Calculated properties

- tetragonal Ir2Cu (space group I4/mmm), same cell size and shape as Co2Cu: PBEsol mean distance to the nearest neighbour 2.327 Å, mean distance from the Ir site to its 6 nearest neighbours 2.384 Å
- trigonal ordered ZnS0.5Se0.5 (space group P3m1), +2% (0001) biaxial strain: Stillinger-Weber (force field) volume 22 Å³/atom
- rock-salt LaSb (space group Fm-3m), +0.5% biaxial strain in the (001) plane: PBE (remark: without LO-TO splitting) highest zone-center phonon frequency 119 cm-1
- orthorhombic ZrTa2TiSi4 (space group Pmm2), -1.5% [010] uniaxial strain: PBE longest distance from Zr to its first shell of neighbours 3.018 Å, mean transverse strain 0.516 %
- Ta3NbN4O4 (space group Cm): HSE06@PBE calculated band gap 3.4 eV
- Au3Ni3Sn2 (space group P-6m2): MACE-MPA-0 (machine-learned potential) volume 17 Å³/atom
- Ca2WTeO8 (space group I-4): r2SCAN volume 13 Å³/atom
- monoclinic HfO2 (hafnia) (space group C2/m), +1.6% (100) biaxial strain: PET-OMAD-S (machine-learned potential) energy relative to the unstrained cell 6.258 meV/atom, mean in-plane stress, positive in tension 4.350 GPa
- orthorhombic MoCr2Si6 (space group C222): PBEsol volume 12 Å³/atom
- monoclinic Ga3AlB2N6 (space group Cm): HSE06 calculated band gap 4.1 eV
- monoclinic Mn5O8 (space group C2/m): RPBE calculated band gap 0.0 eV
- hexagonal InSn (space group P6_3/mmc): WC density of states within about 0.2 eV of the Fermi level 0.494 states/eV per atom